- wurtzite AlN, Sb_{N} center, charge +3, spin 3/2, about C3v symmetry, nucleus: Al with 4 N at 1.87 to 1.98 Å, 1 Sb at 2.54 Å and 3 Al at 2.55 Å, 2.54 Å from the atom with the most spin: r2SCAN on HSE06 geometries (remark: the ground state is unsure; the isotropic part lacks core polarization) a_iso(²⁷Al) -12.7 MHz, ²⁷Al anisotropic hyperfine constant b (A∥ = a + 2b) 1.01 MHz
- alpha-Al2O3, Ca_{Al} center, charge +1, spin 1, about C1 symmetry, nucleus: Al with 6 O at 1.85 to 1.97 Å, 1.87 Å from the atom with the most spin: HSE (remark: the isotropic part lacks core polarization) a_iso(²⁷Al) -5.95 MHz, ²⁷Al anisotropic hyperfine constant b (A∥ = a + 2b) 0.36 MHz